Simulation summary

Formula  Theory  Remark  Result
reaction Ru(C2H5)Cp(CO)* → RuCp(CO)* + C2H5* on Ru(10-11)  harmonic transition-state theory on optB88-vdW//rev-vdW-DF2  the same calculation in rev-vdW-DF2 missed its lab check on barriers; a bond is so stretched that an adsorbate may be little more than its pieces; the barrier may be far too high, as the path may not begin at the reactant's lowest pose; the path may not begin at the reactant's pose  log10 of the forward rate constant in s⁻¹ at 200 °C 1.6; log10 of the forward rate constant in s⁻¹ at 300 °C 3.4; log10 of the forward rate constant in s⁻¹ at 400 °C 4.6
reaction N₂H₄* + Cl* → NH₂NH* + HCl* on the Mo(111) surface  harmonic transition-state theory on r²SCAN+rVV10//rev-vdW-DF2  the same calculation in rev-vdW-DF2 missed its lab check on barriers; freeing the products takes more than this barrier; a reactant or product has no intact minimum  200 °C forward rate constant per site at unit coverages, log10(k/s⁻¹) -1.0; 300 °C forward rate constant per site at unit coverages, log10(k/s⁻¹) 1.5; 400 °C forward rate constant per site at unit coverages, log10(k/s⁻¹) 3.3
the reaction Al(CH3)3Cl* → Al(CH3)2Cl* + CH3* on Rh(111)  harmonic transition-state theory on optB88-vdW//rev-vdW-DF2  the same calculation in rev-vdW-DF2 missed its lab check on barriers; a pose with a barely broken bond is lower; an earlier saddle may be higher  log10 of the forward rate constant in s⁻¹ at 200 °C 12.6; log10 of the forward rate constant in s⁻¹ at 300 °C 12.7; log10 of the forward rate constant in s⁻¹ at 400 °C 12.8
cyclo[CCHCHCHCHCH]* → cyclo[CCCHCHCHCH]* + H* on Si-terminated C54-TiSi₂(111)  harmonic transition-state theory on optB88-vdW//rev-vdW-DF2  the same calculation in rev-vdW-DF2 missed its lab check on barriers  log10 of the forward rate constant in s⁻¹ at 200 °C 0.7; log10 of the forward rate constant in s⁻¹ at 300 °C 2.8; log10 of the forward rate constant in s⁻¹ at 400 °C 4.3; log10(k_rev/s⁻¹) at 300 °C, per site at unit coverages 1.3
Ir(CH₂CHCH₂)(CH₂CCH₂)* → Ir(CH₂CHCH₂)* + CH₂CCH₂* on Ir(111)  harmonic transition-state theory on RPBE//rev-vdW-DF2  -  log10 of the forward rate constant in s⁻¹ at 200 °C 11.3; log10 of the forward rate constant in s⁻¹ at 300 °C 11.7; log10 of the forward rate constant in s⁻¹ at 400 °C 12.0; log10(k_rev/s⁻¹) at 300 °C, per site at unit coverages 9.2